Simulation summary

MnCoNi<sub>2</sub>Ge<sub>2</sub> (space group P3m1, #156) by r2SCAN => net magnetic moment 0.0 μB per atom